Calculated properties

Formula & Space group & Theory & Remark & Excess enthalpy over a mechanical mixture of P312 GeTiO4 and P312 SnTiO4 [meV atom⁻¹] \\
\hline
trigonal SnGeTi2O8 & No. 143 & r2SCAN meta-GGA & doubtful: the cell and its end members may not have kept one structure & 1.143 \\